| crystal | symmetry | measured | theory | result |
|---|---|---|---|---|
| TcZrO₄ | P-42₁m, no. 113 | - | DFT-r2SCAN | shear modulus 94 GPa; Young's modulus 247 GPa |
| Al₃Pt₂Si(201) slab | P4/nmm, no. 129 | - | DFT-r2SCAN | surface energy 1.4 J/m2 |
| Ti₂YO₅ | Cc, no. 9 | - | r2SCAN+U | shear modulus 37 GPa; Young's modulus 101 GPa |
| Y₂C₃ | C2/m, no. 12 | Y2C3 (Pu2C3 type, I-43d): density 5.09 g/cm³ (X-ray density; prepared at 70 kbar, 1300 C, X-ray diffraction) | DFT-r2SCAN | density 5.05 g/cm³; cohesive energy 6.58 eV/atom; states at Fermi level 0.288 per eV per atom |
| PtCuY₂Ba₂O₈ | Pnma, no. 62 | - | r2SCAN+U | density 7.18 g/cm³; energy above competing phases -1 meV/atom |
| Mn₃Cr₂H₅(01-12) slab | P-3m1, no. 164 | - | DFT-r2SCAN | work function 4.4 eV |
| K₂P | R-3m, no. 166 | - | r2SCAN+rVV10 | volume 30 Å³/atom |
| N₂S₃Cl | C2/m, no. 12 | - | r2SCAN+rVV10 | density 2.36 g/cm³; energy above competing phases 361 meV/atom; cohesive energy 3.08 eV/atom |
| In₂MgSr₂N₄ | P2₁/c, no. 14 | - | DFT-r2SCAN | volume 16 Å³/atom |
| AlGa₃N₄ | Pmn2₁, no. 31 | - | DFT-HSE06 | volume 11 Å³/atom |
| V₂TiO₄ | Fd-3m, no. 227 | - | r2SCAN+U | shear modulus 68 GPa; Young's modulus 181 GPa |
| MoFe₂O₆ | C222, no. 21 | - | r2SCAN+U | bulk modulus 130 GPa |
| TiZrO₄(010) slab | C2/c, no. 15 | - | DFT-r2SCAN | ionization potential 8.2 eV |
| AlGaAg₂O₄ | C2/m, no. 12 | - | DFT-r2SCAN | calculated least direct gap 1.85 eV |
| TaCs₉As₈I₆ | P4, no. 75 | - | DD-r2SCANH with spin-orbit coupling | calculated band gap 3.8 eV |
| Li6Mn2O5F3 | Cc | - | r2SCAN+U | volume 8 Å³/atom |